{"formula": "alpha-Al2O3", "sg": "R-3c", "case": "Mg on Al's site next to N on O's site, charge -1, spin 1/2, about C1 symmetry, nucleus: O with 4 Al at 1.85 to 1.98 Å, 2.63 Å from the atom with the most spin", "xc": "DFT-HSE06", "atomic p spin population ρ_p (PAW sphere) [electrons]": 0.025}
{"formula": "monoclinic HfO2", "sg": "P21/c", "case": "Si on Hf's site next to Si on Hf's site, charge -1, spin 1/2, about C1 symmetry, nucleus: O with 1 Si at 1.68 Å and 2 Hf at 2.10 to 2.18 Å, 1.68 Å from the atom with the most spin", "xc": "DFT-HSE06", "remark": "this charge is never the stable one", "atomic p spin population ρ_p (PAW sphere) [electrons]": 0.043}